4H-carborundum (P63mc, hexagonal), aluminum-aluminum pair (Al_Si–Al_Si), Si(k) and Si(k) sites, total magnetization 2 μ_B (q = 0) and 1 μ_B (q = -1), metastable structure at q = -1 | r2SCAN (remark: the spin is unsure; a lower electronic state was found; such values missed their lab check) | emission width at 0 K (electron capture at charge 0) 0.25 eV
polar orthorhombic hafnium(IV) oxide (Pca21, orthorhombic), carbon substitutional on oxygen, O site, CN = 4 (Hf), d_avg = 2.18 Å, M = 0 μB (q = +4), 1 μB (q = +3), metastable at q = +4 | HSE06 (remark: it has rearranged away from the named sites; such values missed their lab check) | emission width at 0 K (electron capture at charge +4) 0.53 eV | emission width at 0 K (hole capture at charge +3) 0.56 eV
monoclinic zirconium(IV) oxide (P21/c, monoclinic), carbon at an interstitial site, spin magnetic moments of 0 and 1 μB in charge states 0 and -1, respectively, metastable in charge state 0 | HISS (remark: one charge is never the lowest (negative U); a lower electronic state was found; the host also self-traps holes; such values missed their lab check) | emission width at 0 K (hole capture at charge -1) 0.64 eV
α-quartz SiO2 (P3221), N on O's site next to interstitial H, net spin 1 μB at charge +1 and 0 μB at charge 0 | HSE06 (remark: such values missed their lab check) | emission width at 0 K (electron capture at charge +1) 0.73 eV
alpha-aluminum(III) oxide (R-3c, rhombohedral), tantalum substitutional on aluminum, spin magnetic moments of 1 and 0 μB in charge states -3 and -4, respectively, metastable in charge state -3 | DD-r²SCAN (remark: one charge is never the lowest (negative U); an unsure charge correction; such values missed their lab check) | emission width at 0 K (hole capture at charge -4) 0.66 eV
β-gallium sesquioxide (C2/m, monoclinic), nitrogen-vacancy pair (N_O–V_Ga), 4 O around the Ga site (mean 1.84 Å) and 3 Ga around the O site (mean 1.87 Å), M = 1 μ_B for charge -1, 0 μ_B for charge -2, charge -1 in its metastable form | HISS (remark: one charge is never the lowest (negative U); the host also self-traps holes; such values missed their lab check) | emission width at 0 K (hole capture at charge -2) 0.55 eV
indium gallium zinc oxide (P2/m, monoclinic), nitrogen-hydrogen pair (N_O–H_i), cation-ordered structure, O site coordinated by 2 Ga + 2 Zn, average distance 2.03 Å, total magnetic moment 1 μB for q = +3 and 0 μB for q = +2, metastable configuration for q = +2 | HISS (remark: one charge is never the lowest (negative U); the pair isn't bound at some charges; such values missed their lab check) | emission width at 0 K (electron capture at charge +3) 0.53 eV
w-aluminium nitride, titanium-hydrogen pair (Ti_Al–H_i), total spin moment of 0 μB in the 0 charge state and 1 μB in the -1 charge state | HSE06 (remark: such values missed their lab check) | emission width at 0 K (hole capture at charge -1) 0.60 eV
beta-trisilicon tetranitride (P63/m, hexagonal), germanium-phosphorus pair (Ge_Si–P_Si), total spin moment of 0 μB in the +1 charge state and 1 μB in the 0 charge state | r2SCAN (remark: one charge is never the lowest (negative U); such values missed their lab check) | emission width at 0 K (hole capture at charge 0) 0.67 eV
boron nitride (F-43m, cubic), zinc substitutional on boron, total spin moment of 1 μB in the 0 charge state and 0 μB in the -1 charge state | HISS (remark: such values missed their lab check) | emission width at 0 K (electron capture at charge 0) 0.59 eV
diamond-cubic Ge (Fd-3m), C on Ge's site next to N on Ge's site, net spin 1 μB at charge 0 and 0 μB at charge -1 | HSE06 (remark: such values missed their lab check) | emission width at 0 K (electron capture at charge 0) 0.11 eV | emission width at 0 K (hole capture at charge -1) 0.11 eV
rutile (titanium(IV) oxide), chromium substitutional on titanium, total spin moment of 2 μB in the 0 charge state and 3 μB in the -1 charge state | DD-r²SCAN (remark: depends on the cell's size; such values missed their lab check) | emission width at 0 K (electron capture at charge 0) 0.52 eV
hexagonal La2O3 (P-3m1), C on La's site, net spin 1 μB at charge -2 and 2 μB at charge -3, in a metastable form at charge -3 | r2SCAN (remark: it has rearranged away from the named sites; one charge is never the lowest (negative U); the same atoms are lower as another defect; the host also self-traps holes; such values missed their lab check) | emission width at 0 K (hole capture at charge -3) 0.43 eV
cubic diamond (carbon), substitutional sodium, spin magnetic moments of 2 and 3 μB in charge states +1 and 0, respectively, metastable in charge state +1 | HSE06 (remark: may be a broken-symmetry spin state; such values missed their lab check) | emission width at 0 K (electron capture at charge +1) 0.16 eV | emission width at 0 K (hole capture at charge 0) 0.17 eV
bixbyite In2O3 (Ia-3), Zn on In's site next to a vacancy of In, on the In site with 6 O neighbours at a mean 2.18 Å and the In site with 6 O neighbours at a mean 2.19 Å, net spin 4 μB at charge +2 and 3 μB at charge +1 | DD-r²SCAN (remark: the same atoms are lower as another defect; the spin is unsure; such values missed their lab check) | emission width at 0 K (electron capture at charge +2) 0.48 eV
HfZrO4 (Pc), Au on Hf's site, net spin 1 μB at charge 0 and 0 μB at charge -1 | r2SCAN (remark: such values missed their lab check) | emission width at 0 K (electron capture at charge 0) 0.50 eV
wurtzite gallium mononitride, aluminum-vacancy pair (Al_Ga–V_Ga), total spin moment of 3 μB in the 0 charge state and 2 μB in the -1 charge state | DD-r²SCAN (remark: the spin is unsure; such values missed their lab check) | emission width at 0 K (hole capture at charge -1) 0.35 eV
cassiterite (tin(IV) oxide), calcium substitutional on tin, total spin moment of 1 μB in the -1 charge state and 0 μB in the -2 charge state | DD-r²SCAN (remark: such values missed their lab check) | emission width at 0 K (electron capture at charge -1) 0.54 eV
diamond cubic Si (Fd-3m), Cd on Si's site, net spin 2 μB at charge 0 and 1 μB at charge -1 | HISS (remark: the spin is unsure; such values missed their lab check) | emission width at 0 K (electron capture at charge 0) 0.15 eV | emission width at 0 K (hole capture at charge -1) 0.13 eV
zinc-blende gallium(III) antimonide (F-43m, cubic), antimony antisite on the gallium site, total spin moment of 0 μB in the +2 charge state and 1 μB in the +1 charge state | HSE06 (remark: such values missed their lab check) | emission width at 0 K (electron capture at charge +2) 0.08 eV | emission width at 0 K (hole capture at charge +1) 0.08 eV